First-principles data

We ran r2SCAN on rhombohedral Sr₂CaPd₇Pt₂ (No. 166) and found that its average volume per atom is 19.1 Å^3/atom.